Calculated properties

The reaction [C5HF6O2]* + RuO4 → [C5HF6O2]O2RuO2* at a full inhibitor layer of hexafluoroacetylacetone (enol) (bound by Hhfac + NH2* → C5HO2F6* + NH3; 1.7 per nm²), less one molecule per cell, on amorphous Si$_{3}$N$_{4}$ film surface with NH$_{2}$ and NH site densities of 4.3 and 4.3 nm⁻², respectively (1.16 nm² supercell, gas pressure 10 Pa) was studied in transition-state theory on rev-vdW-DF2//r2SCAN+rVV10 (remark: not checked against measurements; its edge-sharing tetrahedra may be unusually reactive; one patch of a glass that a learned potential made; the slab has a lower form; with estimated vibrations), where its activation energy of the reaction from the adsorbed state, from the local Arrhenius slope at 250 °C equals 0.63 eV, its decadic logarithm of the rate coefficient in s⁻¹ for reaction out of the adsorbed state at 250 °C equals 5.8, its log10 of the rate constant of the reverse reaction in s⁻¹ at 250 °C equals 2.2 and its log10(forward TOF / s⁻¹) at 250 °C, without the back reaction equals -0.3. Within transition-state theory on optB88-vdW//r2SCAN+rVV10, the reaction Ru(tmm)(CO)3 → Ru(tmm)(CO)2* + CO (Ru(tmm)(CO)3 = tricarbonyl(trimethylenemethane)ruthenium) at a full inhibitor layer of (dimethylamino)dimethyl(octyl)silane (bound by SiMe2(nOct)(NMe2) + H* → SiC10H23* + C2H7N; 0.7 per nm²) on methylated amorphous SiO$_{2}$ as a model for SiOCH, with 2.8 Si–CH$_{3}$ nm⁻² and 1.4 OH nm⁻² (1.45 nm² supercell, gas pressure 10 Pa) (remark: not checked against measurements; one patch of a glass that a learned potential made; the slab may have a lower form; with estimated vibrations) is found to have an activation energy of the reaction from the adsorbed state, from the local Arrhenius slope at 250 °C of 1.93 eV, a decadic logarithm of the rate coefficient in s⁻¹ for reaction out of the adsorbed state at 250 °C of -5.5, a log10 of the rate constant of the reverse reaction in s⁻¹ at 250 °C of 9.7, an Arrhenius activation energy for desorption of the gaseous product at 250 °C of 0.27 eV, a decadic logarithm of the rate constant for release of the gaseous product from the surface in s⁻¹ at 250 °C of 11.4 and a log10 of the reactive sticking probability at 250 °C of -17.2.